Calculated properties

| compound | space group | functional | remark | result |
|---|---|---|---|---|
| Sc2Ti2BiSb | I4mm, no. 107 | r2SCAN meta-GGA | - | ρλ along the worst axis 42.6 ×10⁻¹⁶ Ω m² |
| Mn2HfF8 | C2/m, no. 12 | r2SCAN+U | - | shear modulus 20.7 GPa; modulus of elasticity 54.3 GPa; Poisson coefficient 0.31; crystallographic density D_x 5.07 g/cm^3; bulk modulus of elasticity 27.1 GPa; universal anisotropy 6.5 |
| La2MgIr4Ge3 | P-4m2, no. 115 | r2SCAN meta-GGA | - | elastic constant C11 190 GPa; elastic constant C12 139 GPa; elastic constant C13 117 GPa; elastic constant C33 198 GPa; elastic constant C44 54.3 GPa; elastic constant C66 48.1 GPa |
| AgCo2GaF8 | C2/m, no. 12 | r2SCAN+U | - | mean Bader atomic volume of silver 18.2 Å3; mean Bader atomic volume of cobalt 10.0 Å3; mean Bader atomic volume of gallium 6.5 Å3; mean Bader atomic volume of fluorine 13.3 Å3 |
| Ti3MoPd2 | Cmmm, no. 65 | r2SCAN meta-GGA | - | mean Bader atomic volume of titanium 10.3 Å3; mean Bader atomic volume of molybdenum 20.5 Å3; mean Bader atomic volume of palladium 20.9 Å3 |
| Pd8In2Te | P4/mmm, no. 123 | r2SCAN meta-GGA | - | 5s orbital population per Te atom (occupied states) 1.7; centre of gravity of the occupied Te 5s states with respect to the Fermi energy -13.00 eV; 5p orbital population per Te atom (occupied states) 4.0; centre of gravity of the occupied Te 5p states with respect to the Fermi energy -4.98 eV |
| La2IrPdAg | P4/nmm, no. 129 | r2SCAN meta-GGA | - | density of states at the Fermi energy including spin-orbit interaction 0.34 per eV per atom |
| La2MnScS6 | P21/c, no. 14 | r2SCAN meta-GGA | - | dE_g/dP -21.8 meV/GPa; calculated hydrostatic deformation potential of the gap (dE_g/dlnV) 1.63 eV; fractional change in magnetic moment per fractional change in volume 0.37; bulk modulus of elasticity 74.9 GPa |
| Ge2AsTe3 | Immm | r2SCAN+rVV10 | - | elastic constant C44 9.5 GPa; elastic constant C55 39.8 GPa; elastic constant C66 14.2 GPa |
| ordered Zr0.5Ti1.5As | I4mm, no. 107 | r2SCAN meta-GGA | metallic, and in good metals electrons carry most of the heat | B/G ratio 2.01; longitudinal speed of sound 6.15 km s⁻¹; S-wave velocity V_S 3.36 km s⁻¹; mean sound velocity v_m 3.75 km s⁻¹; T_D 435 K; κ_min 1.1 W/m·K |
| CuAg2Au5 | I4/mmm, no. 139 | r2SCAN meta-GGA | metallic, and in good metals electrons carry most of the heat | B/G ratio 4.98; longitudinal speed of sound 3.36 km s⁻¹; S-wave velocity V_S 1.34 km s⁻¹; mean sound velocity v_m 1.52 km s⁻¹; T_D 176 K; κ_min 0.51 W/m·K |
| Ti3SBr7 | P3m1, no. 156 | r2SCAN+U+rVV10 | - | CBM effective mass 2.80 m0 |
| HfRh2P2 | P-3m1, no. 164 | r2SCAN meta-GGA | - | Hf-site V_zz 0.83 ×10²¹ V/m²; EFG asymmetry parameter η at the Hf site 0.00; magnitude of the Hf quadrupole coupling constant 67.6 MHz; highest zero-field quadrupole resonance frequency of the Hf nuclei 14.5 MHz; Rh-site V_zz 3.86 ×10²¹ V/m²; EFG asymmetry parameter η at the Rh site 0.00 |
| Rb3Y3HfSe8 | R-3m, no. 166 | r2SCAN+rVV10 | - | formation energy per atom -1.9 eV atom⁻¹ |
| C11H12O3 | C2, no. 5 | r2SCAN+rVV10 | - | mean atomic volume 8 A^3/atom |
| Mg2Rh5B2Sb | P4/mbm, no. 127 | r2SCAN meta-GGA | - | unscreened Drude plasma frequency ħω_p 2.22 eV; minimum principal-axis bare plasma energy ħω_p,min 2.16 eV; energy of the lowest-lying plasmon 20.53 eV; α_s (opaque sample) 47 %; light transmittance τ_v of a 10 nm layer 25 %; width of the photon-energy range with hyperbolic dispersion 0.00 eV |
| CuCdPtO4 | Imma, no. 74 | r2SCAN+U | - | mean Bader atomic volume of copper 9.9 Å3; mean Bader atomic volume of cadmium 16.6 Å3; mean Bader atomic volume of platinum 12.7 Å3; mean Bader atomic volume of oxygen 11.7 Å3 |
| CsVH2Br8 | P-1, no. 2 | HSE06 hybrid DFT | - | calculated energy gap 1.3 eV |
| C6H4Cl2N2Ni | Pnma, no. 62 | HSE06 hybrid DFT | - | calculated smallest direct gap 3.92 eV |
| Sr2Ca2Zn | I4/mmm, no. 139 | r2SCAN meta-GGA | - | width of the photon-energy range with hyperbolic dispersion 0.00 eV; average interband ε₂ between 800 and 2500 nm 27 |
| GeB4O7 | Pmn21, no. 31 | r2SCAN meta-GGA | - | CBM effective mass 0.91 m0 |
| BaZr(BO3)2 | R-3 | r2SCAN meta-GGA | - | shear modulus 41.0 GPa; modulus of elasticity 108 GPa; Poisson coefficient 0.32; crystallographic density D_x 4.37 g/cm^3; bulk modulus of elasticity 84.3 GPa; universal anisotropy 3.4 |
| K2Cd(N3)4 | C2/m, no. 12 | r2SCAN meta-GGA | - | mean atomic volume 16 A^3/atom |
| Ca2AuN | R3m | HSE06 hybrid DFT | - | calculated smallest direct gap 1.16 eV; calculated energy gap including spin-orbit interaction 0.88 eV; calculated lowest direct bandgap including spin-orbit interaction 1.02 eV |